Calculated properties

monoclinic HfO2(10-1) with a hexagonal ZrNi3(10-10) overlayer; r2SCAN+rVV10; smallest cross-interface atomic separation 1.95 angstrom; potential step due to the interface dipole 0.47 eV